Simulation summary

According to DFT-r2SCAN, trigonal PdAuTl<sub>2</sub> intermetallic (#164) has a shear modulus μ of 16 GPa and a tensile modulus of 44 GPa. At the DFT-r2SCAN level, rhombohedral nickel osmium fluoride (NiOsF<sub>6</sub>) (#148) shows a shear modulus μ of 27 GPa and a tensile modulus of 68 GPa. At the r2SCAN+rVV10 level, rhombohedral Ca<sub>3</sub>Mg<sub>2</sub>Ni<sub>13</sub> intermetallic (#166) shows a shear modulus μ of 62 GPa and a tensile modulus of 160 GPa. At the DFT-PBEsol level, trigonal titanium tantalum nitride (TiTaN) (#156) shows a shear modulus μ of 130 GPa and a tensile modulus of 332 GPa. According to r2SCAN+rVV10, tetragonal manganese nickel arsenide (MnNi<sub>6</sub>As) (#123) has a shear modulus μ of 92 GPa and a tensile modulus of 238 GPa. According to r2SCAN+rVV10, hexagonal nickel bismuth telluride (Ni<sub>2</sub>BiTe) (#187) has a shear modulus μ of 43 GPa and a tensile modulus of 115 GPa. According to r2SCAN+rVV10, orthorhombic indium gallium nitride (InGa<sub>2</sub>N<sub>3</sub>) (#36) has a shear modulus μ of 90 GPa and a tensile modulus of 231 GPa. At the DFT-r2SCAN level, monoclinic calcium gold oxide (CaAuO<sub>2</sub>) (#12) shows a shear modulus μ of 40 GPa and a tensile modulus of 108 GPa. At the r2SCAN+U level, triclinic iron oxide (Fe<sub>17</sub>O<sub>18</sub>) (#2) shows a shear modulus μ of 64 GPa and a tensile modulus of 171 GPa. At the DFT-r2SCAN level, rhombohedral gadolinium indium selenide (GdInSe<sub>2</sub>) (#166) shows a shear modulus μ of 23 GPa and a tensile modulus of 57 GPa. At the DFT-r2SCAN level, orthorhombic Co<sub>5</sub>Ru<sub>3</sub> intermetallic (#65) shows a shear modulus μ of 89 GPa and a tensile modulus of 232 GPa. According to DFT-r2SCAN, tetragonal ZrGe<sub>2</sub>O<sub>6</sub> (#136) has a shear modulus μ of 121 GPa and a tensile modulus of 310 GPa. At the DFT-r2SCAN level, orthorhombic hafnium boride (Hf<sub>2</sub>B<sub>3</sub>) (#63) shows a shear modulus μ of 214 GPa and a tensile modulus of 490 GPa. According to r2SCAN+rVV10, La2Y2O (P4/mmm) has a shear modulus μ of 39 GPa and a tensile modulus of 95 GPa. At the DFT-r2SCAN level, tetragonal Sr<sub>2</sub>Sc<sub>2</sub>Ge<sub>2</sub>O (#139) shows a shear modulus μ of 49 GPa and a tensile modulus of 115 GPa. According to DFT-r2SCAN, lacunar spinel AlV<sub>4</sub>S<sub>8</sub> (#216) has a shear modulus μ of 49 GPa and a tensile modulus of 123 GPa. According to DFT-r2SCAN, cubic molybdenum iron carbide (Mo<sub>2</sub>Fe<sub>21</sub>C<sub>6</sub>) (#225) has a shear modulus μ of 108 GPa and a tensile modulus of 284 GPa. According to DFT-PBEsol, monoclinic scandium nickel germanide (Sc<sub>2</sub>NiGe) (#11) has a shear modulus μ of 54 GPa and a tensile modulus of 137 GPa. According to r2SCAN+U, monoclinic copper mercury manganese oxide (CuHgMn<sub>2</sub>O<sub>6</sub>) (#12) has a shear modulus μ of 37 GPa and a tensile modulus of 97 GPa. According to DFT-r2SCAN, D019 Fe<sub>3</sub>Ge has a shear modulus μ of 56 GPa and a tensile modulus of 147 GPa. At the r2SCAN+rVV10 level, orthorhombic indium sulfide (In<sub>4</sub>S<sub>3</sub>) (#58) shows a shear modulus μ of 20 GPa and a tensile modulus of 50 GPa. According to DFT-r2SCAN, hexagonal tantalum germanide (TaGe<sub>2</sub>) (#180) has a shear modulus μ of 117 GPa and a tensile modulus of 284 GPa. According to DFT-r2SCAN, monoclinic copper zirconium telluride (Cu<sub>2</sub>ZrTe<sub>3</sub>) (#12) has a shear modulus μ of 24 GPa and a tensile modulus of 61 GPa. At the DFT-r2SCAN level, LiTa3O8 (P21/c) shows a shear modulus μ of 71 GPa and a tensile modulus of 178 GPa. At the DFT-PBEsol level, Zr4Co2In5 (P2/m) shows a shear modulus μ of 59 GPa and a tensile modulus of 148 GPa. According to DFT-PBEsol, cubic Ni<sub>3</sub>Al<sub>7</sub> intermetallic (#229) has a shear modulus μ of 73 GPa and a tensile modulus of 184 GPa. According to DFT-r2SCAN, orthorhombic Ba<sub>2</sub>AuIn<sub>5</sub> intermetallic (#63) has a shear modulus μ of 21 GPa and a tensile modulus of 54 GPa. According to DFT-r2SCAN, half-Heusler ScPtSb (F-43m) has a shear modulus μ of 60 GPa and a tensile modulus of 156 GPa. According to r2SCAN+rVV10, monoclinic InSbTe<sub>3</sub> (#11) has a shear modulus μ of 15 GPa and a tensile modulus of 39 GPa. According to DFT-r2SCAN, defect chalcopyrite HgGa<sub>2</sub>S<sub>4</sub> (#82) has a shear modulus μ of 23 GPa and a tensile modulus of 59 GPa. According to DFT-r2SCAN, orthorhombic Fe<sub>7</sub>Ni<sub>2</sub> intermetallic (#69) has a shear modulus μ of 73 GPa and a tensile modulus of 194 GPa. At the DFT-r2SCAN level, tetragonal Pd<sub>2</sub>SeS (#77) shows a shear modulus μ of 29 GPa and a tensile modulus of 79 GPa.